Computed values

Ti₃ZrO₈ in C222 (+1% uniaxial strain parallel to [010]) was studied in PBEsol+U, where its theoretical VBM–CBM gap equals 2.6 eV. ScLuIn2O6 in P-3m1 was studied in AM05, where its theoretical VBM–CBM gap equals 1.9 eV. Within PBE+D3(BJ), SnGe₃O₈ in Immm (+0.8% uniaxial strain parallel to [010]) is found to have a theoretical VBM–CBM gap of 0.9 eV. Within MS2, zirconium monocarbide in F-43m (at the lattice parameters of SnC) is found to have a theoretical VBM–CBM gap of 0.6 eV. AlBP₂ in Pmm2 was studied in optB86b-vdW, where its theoretical VBM–CBM gap equals 0.5 eV. Ta₃HfSi₈ in Amm2 was studied in PBE, where its theoretical VBM–CBM gap equals 0.0 eV. TiHfS₄ in P-3m1 ((0001)-plane biaxial strain: +1%) was studied in HSE06, where its theoretical VBM–CBM gap equals 0.8 eV. Sb₂Ga₂P₃Cl₃ in Pmm2 was studied in PBE, where its theoretical VBM–CBM gap equals 0.0 eV. SnGeO₂ in Cmc2₁ was studied in LDA, where its theoretical VBM–CBM gap equals 1.4 eV. TiSnPb₂O₆ in Amm2 ((001)-plane biaxial strain: -1%) was studied in WC, where its theoretical VBM–CBM gap equals 2.0 eV. Al₂ScYN₄ in Pmm2 was studied in PW91, where its theoretical VBM–CBM gap equals 0.9 eV. NbTaO₅ in Pm (+2% [001] uniaxial strain, lateral dimensions fixed) was studied in GLLB-SC, where its theoretical VBM–CBM gap equals 3.9 eV. Within HSE06@PBE, cubic HfO2 in Fm-3m is found to have a theoretical VBM–CBM gap of 5.5 eV. Measurements on HfO2 (phase not stated) find a band gap of 5.6 eV. Within PBE0, GaSe in I4/mcm (remark: doubtful) is found to have a theoretical VBM–CBM gap of 1.2 eV. In experiments on GaSe (layered), the band gap is 2.05 eV (300 K, direct). Ta₂HfC₃ in C2/m was studied in optB88-vdW, where its theoretical VBM–CBM gap equals 0.0 eV. An ultrathin sheet of tellurium(I) iodide (in-plane strain: +1.5%, biaxial) was studied in HSE06@PBE, where its theoretical VBM–CBM gap equals 1.5 eV.